DFT results

We ran DFT-r2SCAN on an In atom (neighbours O at 2.11, 2.12 and 2.19 Å; H at 1.98 Å; nearest metal Zn at 2.99 Å; 1.94 Å from the defect) with the most spin in its sphere at an O vacancy holding one H (charge 0; as H on metal; the missing O was bonded to 2 In and 1 Zn; nearest metals In at 1.9 Å, In at 2.2 Å, Zn at 2.4 Å, Ga at 3.4 Å and Ga at 3.6 Å) in non-crystalline InGaZnO₄ (remark: not checked against measurements; a learned potential made the glass; it may ionize in a larger cell; this method's Ga and In couplings were 30 to 70% too small in two measured radicals; the isotropic part lacks core polarization; this form is never the stable one in HSE06) and found that its Fermi contact term for ¹¹⁵In is 5068 MHz, its smallest-magnitude principal value of the ¹¹⁵In hyperfine tensor is 5003 MHz, its principal value of A(¹¹⁵In) with the second-largest magnitude is 5012 MHz and its largest-magnitude principal value of the ¹¹⁵In hyperfine tensor is 5191 MHz.